Calculated properties

1. reaction Al(N(CH3)2)* → Al* + N(CH3)2* on Al-terminated D023-ZrAl3(110): rev-vdW-DF2 (remark: this method missed its lab check; the barrier may be too low, as DFT didn't follow the whole path) reaction barrier measured from the adsorbed reactant 0.61 eV